Simulation summary

r²SCAN run on low-density amorphous InGaZnO4 (5.24 g/cm³), O atom (bonded to 1 In, 1 Ga and 1 Zn; 3.34 Å from the defect) at interstitial H (charge -1; as a hydroxyl; nearest metals Zn at 2.6 Å, In at 2.7 Å, Ga at 3.4 Å, Ga at 3.5 Å and Zn at 3.6 Å) (remark: not checked against measurements; a learned potential made the glass; metals trap two of the electrons, and in HSE06 such forms are almost never as stable as charge +1; includes a lasting rearrangement of the glass; without the cell's charged background, about 0.2 eV higher per unit of positive charge; with the core hole its sign may differ) finished: initial-state O 1s core-level binding energy shift relative to the O average in the defect-free film = -0.14 eV, initial-state ΔBE(O 1s) vs. the same atom without the defect = -0.01 eV
r²SCAN run on amorphous In-Ga-Zn-O (In:Ga:Zn = 3:2:1), O atom (bonded to 3 In and 1 Zn; 3.91 Å from the defect) at an O vacancy holding one H (charge +1; as H on metal; the missing O was bonded to 1 In, 1 Ga and 2 Zn; nearest metals Ga at 1.9 Å, Zn at 2.3 Å, In at 2.5 Å, Zn at 2.6 Å and Ga at 3.2 Å) (remark: not checked against measurements; a learned potential made the glass; includes a lasting rearrangement of the glass; without the cell's charged background, about 0.2 eV higher per unit of positive charge; with the core hole its sign may differ) finished: initial-state O 1s core-level binding energy shift relative to the O average in the defect-free film = -0.07 eV, initial-state ΔBE(O 1s) vs. the same atom without the defect = 0.06 eV
r²SCAN run on amorphous In-Ga-Zn oxide (In:Ga:Zn = 2:1:2), O atom (bonded to 4 Zn; 3.47 Å from the defect) at an O vacancy holding one H (charge -1; as H on metal; the missing O was bonded to 1 Ga and 3 Zn; nearest metals Zn at 1.7 Å, Ga at 2.1 Å, Zn at 2.5 Å, Zn at 2.8 Å and In at 2.8 Å) (remark: not checked against measurements; a learned potential made the glass; it may ionize in a larger cell; metals trap two of the electrons, and in HSE06 such forms are almost never as stable as charge +1; without the cell's charged background, about 0.2 eV higher per unit of positive charge; with the core hole its sign may differ) finished: initial-state O 1s core-level binding energy shift relative to the O average in the defect-free film = 0.08 eV, initial-state ΔBE(O 1s) vs. the same atom without the defect = -0.08 eV
r²SCAN run on amorphous indium gallium oxide with an atomic In:Ga ratio of 1:2, O atom (bonded to 1 In and 2 Ga; 3.52 Å from the defect) at an O vacancy with one H 2.3 Å away (charge -1; as H on metal; the missing O was bonded to 1 In and 3 Ga; the metals nearest to the vacant site are Ga at 1.6 Å, Ga at 1.7 Å, Ga at 2.3 Å, In at 2.7 Å and Ga at 3.3 Å) (remark: not checked against measurements; a learned potential made the glass; metals trap two of the electrons, and in HSE06 such forms are almost never as stable as charge +1; without the cell's charged background, about 0.2 eV higher per unit of positive charge; with the core hole its sign may differ) finished: initial-state O 1s core-level binding energy shift relative to the O average in the defect-free film = -0.16 eV, initial-state ΔBE(O 1s) vs. the same atom without the defect = -0.55 eV
r²SCAN run on amorphous In-Zn oxide (In:Zn = 1:2), O atom (bonded to 1 In and 3 Zn; 3.04 Å from the defect) at an O vacancy holding one H (charge -1; as H on metal; the missing O was bonded to 4 Zn; nearest metals Zn at 1.6 Å, Zn at 1.6 Å, Zn at 1.8 Å, Zn at 2.1 Å and Zn at 3.3 Å) (remark: not checked against measurements; a learned potential made the glass; it may ionize in a larger cell; metals trap two of the electrons, and in HSE06 such forms are almost never as stable as charge +1; without the cell's charged background, about 0.2 eV higher per unit of positive charge; with the core hole its sign may differ) finished: initial-state O 1s core-level binding energy shift relative to the O average in the defect-free film = 0.11 eV, initial-state ΔBE(O 1s) vs. the same atom without the defect = 0.17 eV
r²SCAN run on amorphous In-Ga-Zn-O (In:Ga:Zn = 5:1:6), O atom (bonded to 3 In and 2 Zn; 2.65 Å from the defect) at an O vacancy (charge +2; the missing O was bonded to 1 In, 1 Ga and 2 Zn; nearest metals Zn at 1.9 Å, Zn at 2.2 Å, Ga at 2.4 Å, In at 2.6 Å and Zn at 3.1 Å) (remark: not checked against measurements; a learned potential made the glass; without the cell's charged background, about 0.2 eV higher per unit of positive charge; with the core hole its sign may differ) finished: initial-state O 1s core-level binding energy shift relative to the O average in the defect-free film = -0.03 eV, initial-state ΔBE(O 1s) vs. the same atom without the defect = 0.25 eV
r²SCAN run on amorphous In-Ga-Zn oxide (In:Ga:Zn = 3:1:1), O atom (bonded to 3 In and 1 Zn; 2.77 Å from the defect) at interstitial H (charge -1; as H on metal; nearest metals Zn at 1.9 Å, In at 1.9 Å, In at 2.1 Å, In at 3.1 Å and In at 3.2 Å) (remark: not checked against measurements; a learned potential made the glass; usually not the lowest form at this charge; includes a lasting rearrangement of the glass; without the cell's charged background, about 0.2 eV higher per unit of positive charge; with the core hole its sign may differ) finished: initial-state O 1s core-level binding energy shift relative to the O average in the defect-free film = 0.12 eV, initial-state ΔBE(O 1s) vs. the same atom without the defect = 0.16 eV
r²SCAN run on amorphous indium zinc oxide with an atomic In:Zn ratio of 5:1, O atom (bonded to 2 In and 1 Zn; 3.21 Å from the defect) at an O vacancy holding one H (charge +1; as H on metal; the missing O was bonded to 4 In; nearest metals In at 2.0 Å, In at 2.3 Å, In at 2.5 Å, In at 2.9 Å and Zn at 3.4 Å) (remark: not checked against measurements; a learned potential made the glass; without the cell's charged background, about 0.2 eV higher per unit of positive charge; with the core hole its sign may differ) finished: initial-state O 1s core-level binding energy shift relative to the O average in the defect-free film = 0.18 eV, initial-state ΔBE(O 1s) vs. the same atom without the defect = 0.30 eV
r²SCAN run on amorphous In-Ga oxide (In:Ga = 1:5), O atom (of a hydroxyl; neighbours Ga at 1.87 Å (which has 4 O), In at 2.19 Å (5 O); H at 0.999 Å; 1.0 Å from the defect) at interstitial H (charge +1; as a hydroxyl; nearest metals Ga at 2.4 Å, In at 2.6 Å, Ga at 2.7 Å, Ga at 2.9 Å and Ga at 3.0 Å) (remark: not checked against measurements; a learned potential made the glass; without the cell's charged background, about 0.2 eV higher per unit of positive charge; with the core hole its sign may differ) finished: initial-state O 1s core-level binding energy shift relative to the O average in the defect-free film = 0.72 eV, initial-state ΔBE(O 1s) vs. the same atom without the defect = 0.84 eV
r²SCAN run on amorphous In-Ga-Zn-O (In:Ga:Zn = 4:1:1), O atom (bonded to 4 In; to 3 In without the defect; 2.77 Å from the defect) at an O vacancy holding one H (charge -1; as H on metal; the missing O was bonded to 4 In; nearest metals In at 1.9 Å, In at 1.9 Å, In at 2.2 Å, In at 2.7 Å and In at 3.9 Å) (remark: not checked against measurements; a learned potential made the glass; it may ionize in a larger cell; metals trap two of the electrons, and in HSE06 such forms are almost never as stable as charge +1; without the cell's charged background, about 0.2 eV higher per unit of positive charge; with the core hole its sign may differ) finished: initial-state O 1s core-level binding energy shift relative to the O average in the defect-free film = -0.09 eV, initial-state ΔBE(O 1s) vs. the same atom without the defect = -0.18 eV
r²SCAN run on amorphous In-Ga oxide (In:Ga = 2:1), O atom (bonded to 2 In and 1 Ga; 2.77 Å from the defect) at an O vacancy holding one H (charge +1; as H on metal; the missing O was bonded to 3 In and 1 Ga; nearest metals In at 2.2 Å, In at 2.2 Å, In at 2.2 Å, Ga at 2.3 Å and Ga at 4.0 Å) (remark: not checked against measurements; a learned potential made the glass; without the cell's charged background, about 0.2 eV higher per unit of positive charge; with the core hole its sign may differ) finished: initial-state O 1s core-level binding energy shift relative to the O average in the defect-free film = -0.15 eV, initial-state ΔBE(O 1s) vs. the same atom without the defect = 0.30 eV
r²SCAN run on amorphous gallium zinc oxide with an atomic Ga:Zn ratio of 5:1, O atom (bonded to 2 Ga; to 3 Ga without the defect; 2.40 Å from the defect) at an O vacancy holding one H (charge -1; as H on metal; the missing O was bonded to 3 Ga; nearest metals Ga at 1.8 Å, Ga at 1.8 Å, Ga at 2.5 Å, Ga at 3.4 Å and Ga at 3.7 Å) (remark: not checked against measurements; a learned potential made the glass; metals trap two of the electrons; without the cell's charged background, about 0.2 eV higher per unit of positive charge; with the core hole its sign may differ) finished: initial-state O 1s core-level binding energy shift relative to the O average in the defect-free film = -1.10 eV, initial-state ΔBE(O 1s) vs. the same atom without the defect = -1.04 eV
r²SCAN run on amorphous gallium zinc oxide with an atomic Ga:Zn ratio of 1:5, O atom (of a hydroxyl; neighbours Zn at 1.97 Å (which has 4 O), Zn at 2.04 Å (4 O), Zn at 2.12 Å (5 O); H at 0.987 Å; 0.99 Å from the defect) at interstitial H (charge +1; as a hydroxyl; nearest metals Zn at 2.4 Å, Zn at 2.4 Å, Zn at 2.5 Å, Zn at 2.5 Å and Zn at 2.7 Å) (remark: not checked against measurements; a learned potential made the glass; without the cell's charged background, about 0.2 eV higher per unit of positive charge; with the core hole its sign may differ) finished: initial-state O 1s core-level binding energy shift relative to the O average in the defect-free film = 0.60 eV, initial-state ΔBE(O 1s) vs. the same atom without the defect = 1.10 eV
r²SCAN run on amorphous indium gallium oxide with an atomic In:Ga ratio of 3:1, O atom (bonded to 2 In and 1 Ga; to 3 In and 1 Ga without the defect; 3.21 Å from the defect) at an O vacancy (charge +2; the missing O was bonded to 4 In; nearest metals In at 2.2 Å, In at 2.4 Å, In at 2.7 Å, In at 2.7 Å and In at 3.3 Å) (remark: not checked against measurements; a learned potential made the glass; includes a lasting rearrangement of the glass; without the cell's charged background, about 0.2 eV higher per unit of positive charge; with the core hole its sign may differ) finished: initial-state O 1s core-level binding energy shift relative to the O average in the defect-free film = -0.29 eV, initial-state ΔBE(O 1s) vs. the same atom without the defect = -0.06 eV
r²SCAN run on amorphous In2O3, O atom (bonded to 3 In; 2.70 Å from the defect) at an O vacancy holding one H (charge +1; as H on metal; the missing O was bonded to 4 In; nearest metals In at 2.2 Å, In at 2.3 Å, In at 2.3 Å, In at 2.6 Å and In at 3.9 Å) (remark: not checked against measurements; a learned potential made the glass; without the cell's charged background, about 0.2 eV higher per unit of positive charge; with the core hole its sign may differ) finished: initial-state O 1s core-level binding energy shift relative to the O average in the defect-free film = -0.06 eV, initial-state ΔBE(O 1s) vs. the same atom without the defect = 0.22 eV
r²SCAN run on amorphous gallium zinc oxide with an atomic Ga:Zn ratio of 1:2, O atom (bonded to 1 Ga and 3 Zn; 2.72 Å from the defect) at interstitial H (charge -1; as H on metal; nearest metals Zn at 1.7 Å, Zn at 1.7 Å, Zn at 2.6 Å, Ga at 2.7 Å and Zn at 2.7 Å) (remark: not checked against measurements; a learned potential made the glass; usually not the lowest form at this charge; without the cell's charged background, about 0.2 eV higher per unit of positive charge; with the core hole its sign may differ) finished: initial-state O 1s core-level binding energy shift relative to the O average in the defect-free film = 0.13 eV, initial-state ΔBE(O 1s) vs. the same atom without the defect = -0.12 eV
r²SCAN run on amorphous In-Ga-Zn-O (In:Ga:Zn = 1:4:1), O atom (bonded to 2 Ga and 2 Zn; 2.97 Å from the defect) at interstitial H (charge +1; as a hydroxyl; nearest metals Ga at 2.3 Å, Ga at 2.4 Å, Zn at 2.5 Å, Zn at 2.6 Å and Ga at 3.1 Å) (remark: not checked against measurements; a learned potential made the glass; without the cell's charged background, about 0.2 eV higher per unit of positive charge; with the core hole its sign may differ) finished: initial-state O 1s core-level binding energy shift relative to the O average in the defect-free film = 0.51 eV, initial-state ΔBE(O 1s) vs. the same atom without the defect = 0.23 eV
r²SCAN run on amorphous In-Ga-Zn oxide (In:Ga:Zn = 2:1:3), O atom (bonded to 2 In and 1 Zn; 3.13 Å from the defect) at an O vacancy holding one H (charge +1; as H on metal; the missing O was bonded to 3 In; nearest metals In at 2.1 Å, In at 2.2 Å, In at 2.6 Å, Ga at 2.7 Å and Ga at 3.2 Å) (remark: not checked against measurements; a learned potential made the glass; without the cell's charged background, about 0.2 eV higher per unit of positive charge; with the core hole its sign may differ) finished: initial-state O 1s core-level binding energy shift relative to the O average in the defect-free film = -0.05 eV, initial-state ΔBE(O 1s) vs. the same atom without the defect = 0.18 eV
r²SCAN run on amorphous In-Ga-Zn-O (In:Ga:Zn = 3:1:2), O atom (bonded to 3 In; 2.45 Å from the defect) at an O vacancy holding one H (charge +1; as H on metal; the missing O was bonded to 3 In and 1 Ga; nearest metals Ga at 1.9 Å, In at 2.2 Å, In at 2.3 Å, In at 2.7 Å and Zn at 3.0 Å) (remark: not checked against measurements; a learned potential made the glass; without the cell's charged background, about 0.2 eV higher per unit of positive charge; with the core hole its sign may differ) finished: initial-state O 1s core-level binding energy shift relative to the O average in the defect-free film = -0.14 eV, initial-state ΔBE(O 1s) vs. the same atom without the defect = 0.22 eV
r²SCAN run on amorphous In-Ga-Zn oxide (In:Ga:Zn = 2:3:1), O atom (bonded to 2 Ga and 1 Zn; 3.60 Å from the defect) at interstitial H (charge -1; as H on metal; nearest metals Ga at 1.5 Å, Ga at 2.5 Å, Ga at 2.7 Å, In at 2.9 Å and In at 3.2 Å) (remark: not checked against measurements; a learned potential made the glass; usually not the lowest form at this charge; without the cell's charged background, about 0.2 eV higher per unit of positive charge; with the core hole its sign may differ) finished: initial-state O 1s core-level binding energy shift relative to the O average in the defect-free film = -0.15 eV, initial-state ΔBE(O 1s) vs. the same atom without the defect = 0.00 eV
r²SCAN run on amorphous In-Ga-Zn-O (In:Ga:Zn = 2:1:1), O atom (bonded to 3 In and 1 Zn; 3.39 Å from the defect) at an O vacancy holding two H (charge 0; as two H on metals; the missing O was bonded to 1 In, 2 Ga and 1 Zn; nearest metals Ga at 1.7 Å, Zn at 1.8 Å, In at 2.2 Å, Ga at 3.1 Å and In at 3.7 Å) (remark: not checked against measurements; a learned potential made the glass; with the core hole its sign may differ) finished: initial-state O 1s core-level binding energy shift relative to the O average in the defect-free film = -0.34 eV, initial-state ΔBE(O 1s) vs. the same atom without the defect = -0.14 eV
r²SCAN run on amorphous gallium zinc oxide with an atomic Ga:Zn ratio of 2:1, O atom (bonded to 3 Ga; 2.98 Å from the defect) at interstitial H (charge -1; as H on metal; nearest metals Ga at 1.6 Å, Ga at 2.0 Å, Ga at 2.5 Å, Ga at 3.1 Å and Zn at 3.4 Å) (remark: not checked against measurements; a learned potential made the glass; usually not the lowest form at this charge; without the cell's charged background, about 0.2 eV higher per unit of positive charge; with the core hole its sign may differ) finished: initial-state O 1s core-level binding energy shift relative to the O average in the defect-free film = 0.82 eV, initial-state ΔBE(O 1s) vs. the same atom without the defect = 0.00 eV
r²SCAN run on amorphous In-Ga oxide (In:Ga = 1:1), O atom (bonded to 2 In and 1 Ga; to 2 In and 2 Ga without the defect; 2.87 Å from the defect) at an O vacancy holding one H (charge -1; as H on metal; the missing O was bonded to 4 In; nearest metals In at 2.0 Å, In at 2.1 Å, In at 2.3 Å, In at 2.4 Å and In at 3.8 Å) (remark: not checked against measurements; a learned potential made the glass; it may ionize in a larger cell; metals trap two of the electrons, and in HSE06 such forms are almost never as stable as charge +1; without the cell's charged background, about 0.2 eV higher per unit of positive charge; with the core hole its sign may differ) finished: initial-state O 1s core-level binding energy shift relative to the O average in the defect-free film = -0.37 eV, initial-state ΔBE(O 1s) vs. the same atom without the defect = -0.30 eV
r²SCAN run on amorphous In-Ga-Zn-O (In:Ga:Zn = 10:1:1), O atom (bonded to 3 In and 1 Ga; 2.38 Å from the defect) at interstitial H (charge -1; as a hydroxyl; nearest metals In at 2.5 Å, In at 2.6 Å, In at 2.7 Å, In at 2.7 Å and In at 3.0 Å) (remark: not checked against measurements; a learned potential made the glass; it may ionize in a larger cell; metals trap two of the electrons, and in HSE06 such forms are almost never as stable as charge +1; includes a lasting rearrangement of the glass; without the cell's charged background, about 0.2 eV higher per unit of positive charge; with the core hole its sign may differ) finished: initial-state O 1s core-level binding energy shift relative to the O average in the defect-free film = 0.22 eV, initial-state ΔBE(O 1s) vs. the same atom without the defect = 0.16 eV